* bixbyite diindium trioxide, gold dopant on an indium site, charge +1, spin 1/2, on the In site with 6 O at a mean 2.18 Å, about Ci symmetry, nucleus: Au with 6 O at 2.03 to 2.27 Å, part of the defect and with the most spin: hybrid DFT (HSE06) (remark: transition-metal guests' couplings missed their lab check; this charge is never the stable one; the orbital term is left out, and may be large) principal ¹⁹⁷Au hyperfine value (smallest in size) -10.5 MHz, principal ¹⁹⁷Au hyperfine value (middle in size) -55.3 MHz, principal ¹⁹⁷Au hyperfine value (largest in size) -65.1 MHz, core-polarization part of the isotropic ¹⁹⁷Au hyperfine coupling -69.7 MHz